Compound, Space group, Case, Theory, "Closest rhodium–nitrogen distance, charge state -2 [angstrom]", "Rh off-site displacement, q = -2 [angstrom]", "Closest rhodium–nitrogen distance, charge state -3 [angstrom]", "Rh off-site displacement, q = -3 [angstrom]", "Closest rhodium–carbon distance, charge state -5 [angstrom]", "Rh off-site displacement, q = -5 [angstrom]"
Si2CN4, "Aea2, #41", Rh substitutional on C, DD-RSH-CAM, 1.75, 1.24, 1.82, 1.30, 1.88, 1.92